Simulation summary

At the r2SCAN+rVV10 level, Ba3ScTe5 (P63/mcm) shows a variation of reflectance R with polarisation at 633 nm of 16 points and a redness minus yellowness (a* − b*) of 2.0. At the r2SCAN+rVV10 level, Sr3SbO (Pm-3m, No. 221) shows a variation of reflectance R with polarisation at 633 nm of 0 points, an average interband ε_2 from 800 to 2500 nm of 8.0, an average 700–1350 nm optical absorption per particle volume for a small spherical nanoparticle in water of 27.3 μm² per μm³ and an average 400–700 nm optical absorption per particle volume for a small spherical nanoparticle in water of 8.0 μm² per μm³. According to r2SCAN meta-GGA, MgZr2N3 (Immm) has a variation of reflectance R with polarisation at 633 nm of 72 points, an average interband ε_2 from 800 to 2500 nm of 0.7, an average 700–1350 nm optical absorption per particle volume for a small spherical nanoparticle in water of 19.8 μm² per μm³ and an average 400–700 nm optical absorption per particle volume for a small spherical nanoparticle in water of 16.6 μm² per μm³. According to r2SCAN meta-GGA, SrY5P2S4 (P-3m1, No. 164) has a variation of reflectance R with polarisation at 633 nm of 14 points, an average interband ε_2 from 800 to 2500 nm of 9.7, an average 700–1350 nm optical absorption per particle volume for a small spherical nanoparticle in water of 33.8 μm² per μm³ and an average 400–700 nm optical absorption per particle volume for a small spherical nanoparticle in water of 11.3 μm² per μm³.